Au₃Ni₁₆PdV₄ (space group P4̄3m) by DFT (PBEsol) -> excess enthalpy over a mechanical mixture of F4̄3m VPdNi₄ and F4̄3m VAuNi₄ -3.140 meV per atom